First-principles data

Li2Cd2O3 (C2/m) by DFT-r2SCAN => Bader charge of O -1.37 e